crystal & symmetry & system & method & lattice constant a [Å] & lattice constant c [Å] & density [g/cm³] & mean distance to the nearest neighbour [Å] \\
\hline
TaAsCl & P-6m2 & P-6m2 order with 33% unlike pairs & PBE+D3(BJ) & 3.087 & 14.06 & 8.341 & 2.620 \\